We ran r2SCAN+U on Li2Co3MnO8 in C2/m and found that its electron m* at 18° relative to the a–b plane normal is 4.8 m₀ and its electron effective mass along b is 9.1 m₀. When SmScSe3 in Cmcm is calculated with r²SCAN, the me* along a is 0.41 m₀, the effective mass of electrons along the crystallographic c axis is 0.71 m₀ and the electron effective mass along b is 0.82 m₀. When LiCdScCl6 in P-31c is calculated with r²SCAN, the effective mass of electrons in the (001) plane is 5.1 m₀. When GaTeSe2 in Pm is calculated with r2SCAN+rVV10, the electron effective mass along b is 0.28 m₀, the effective mass of electrons along the crystallographic c axis is 0.35 m₀ and the me* (⊥ bc) is 1.0 m₀. When Yb2SI2 in R-3m is calculated with r2SCAN+rVV10, the effective mass of electrons in the (001) plane is 0.37 m₀ and the effective mass of electrons along the crystallographic c axis is 6.9 m₀. When Ac2CdN2Br2 in C2/m is calculated with r2SCAN+rVV10, the electron effective mass along b is 0.31 m₀, the me* at 15° from [10−1] is 0.35 m₀ and the me* at 10° from [101] is 0.62 m₀. When C12H11BrN2O2S in P-1 is calculated with r2SCAN+rVV10, the effective electron mass at 15° to the c direction is 4.1 m₀, the me* (⊥ bc) is 16 m₀ and the me* at 15° from the (010) plane normal is 20 m₀. When Na3PaS4 in Cmmm is calculated with r²SCAN, the effective mass of electrons along the crystallographic c axis is 3.9 m₀ and the me* along a is 11 m₀. We ran r2SCAN+rVV10 on PbH4Se in Cmcm and found that its me* along a is 0.13 m₀, its effective mass of electrons along the crystallographic c axis is 0.98 m₀ and its electron effective mass along b is 9.8 m₀. We ran r2SCAN+U+rVV10 on WOI3 in P42/mnm and found that its effective mass of electrons along the crystallographic c axis is 0.31 m₀. When La(SH)2Br in P21/m is calculated with r²SCAN, the me* at 5° from [101] is 1.2 m₀, the me* at 4° from [10−1] is 1.7 m₀ and the electron effective mass along b is 2.3 m₀. We ran r2SCAN+rVV10 on C10H7F2MnO2 in P-1 and found that its me* at 9° from [11−1] is 1.4 m₀, its me* at 13° from [1−10] is 9.9 m₀ and its me* at 14° from [111] is 22 m₀. We ran r2SCAN+rVV10 on Rb4SrBr6 in R-3c and found that its effective mass of electrons in the (001) plane is 0.39 m₀ and its effective mass of electrons along the crystallographic c axis is 0.36 m₀. We ran r2SCAN+rVV10 on GaUI4 in C2/m and found that its electron effective mass along b is 0.42 m₀, its effective mass of electrons at an angle of 2° to the crystallographic a axis is 1.2 m₀ and its electron m* at 2° relative to the a–b plane normal is 26 m₀. We ran r2SCAN+rVV10 on 2H-tantalum(IV) sulfide and found that its effective mass of electrons in the (001) plane is 1.7 m₀ and its effective mass of electrons along the crystallographic c axis is 32 m₀. When KBaMnO4 in Pnma is calculated with r2SCAN+U, the electron effective mass along b is 1.4 m₀, the effective mass of electrons along the crystallographic c axis is 15 m₀ and the me* along a is 24 m₀.